crystal & space group & case & functional & result \\
\hline
CdGeP$_2$ chalcopyrite & - & substitutional nickel impurity at the germanium site, substitution level 1/8 & PBEsol+DMFT & max. long-lived d moment (PM state) 0.126 μB; maximum equal-time d-shell moment 0.885 μB \\
(10-11)-oriented MgCu$_6$Zn$_6$ surface & No. 191 & 3.8 Å thick layer & PBEsol & specific surface energy 1.38 J/m^2 \\
Ge$_2$Si & No. 164 & neutral missing germanium atom (next to 3 Ge and 1 Si), 24-atom supercell & HSE06 & theoretical HOMO-LUMO energy gap ΔE$_{HL}$ 0.000 eV \\
Al$_6$PAsSb$_4$ & No. 1 & - & HSE06 & theoretical max. energy gap near E$_F$ 1.483 eV; theoretical HOMO-LUMO energy gap ΔE$_{HL}$ 1.483 eV \\
GaB$_2$P$_3$ & No. 44 & - & r2SCAN & mean atomic volume 14.2 Å^3/atom \\
D019 Fe3Ga & P63/mmc & (10-10) surface, 8.8 Å film & PBEsol+DMFT & max. long-lived d moment (PM state) 2.124 μB; maximum equal-time d-shell moment 2.506 μB \\
Hf8Sn & I4/mmm & (110) surface, 13.4 Å film & HSE06 & theoretical electronic band gap 0.00 eV \\
CoPt2Cu & R-3m & - & PET-OMat-S (machine-learned potential) & lowest zone-center optical phonon frequency (negative if imaginary) 54.56 cm⁻¹ \\
Ti7Co3 & P63mc & neutral Ti interstitial, 40-atom cell & r2SCAN & density of states N(E) averaged over approximately E$_F$ ± 0.4 eV 1.097 states/eV per atom \\
CaSnN2 & R-3m & - & r2SCAN & mean atomic volume 13.1 Å^3/atom \\
CaCo6As4 & P-6m2 & - & LDA & density of states N(E) averaged over approximately E$_F$ ± 0.4 eV 0.719 states/eV per atom \\
Na2Li2NpO5 & Cm & - & PBEsol & mean atomic volume 11.6 Å^3/atom \\
Sb$_2$Se$_2$S & No. 12 & - & PET-MAD-S 1.6+D3(BJ) (machine-learned potential) & mean atomic volume 26.0 Å^3/atom \\
Ca$_5$InSi$_2$ & No. 69 & neutral interstitial silicon, 32-atom supercell & r2SCAN & largest displacement of a host atom 0.968 Å \\
SrIr2Si2 & I4/mmm & - & PET-OMat-S (machine-learned potential) & E$_{form}$ -0.86 eV atom⁻¹ \\
CrCu7 & Fm-3m & Ni substituting for Cu (next to 2 Cr and 10 Cu), 1 in 28 & PBEsol & density of states N(E) averaged over approximately E$_F$ ± 0.4 eV 0.425 states/eV per atom; spin polarisation near the Fermi level 7.57 %; total spin moment per cell 16.18 μB; highest spin moment of any atom 3.220 μB \\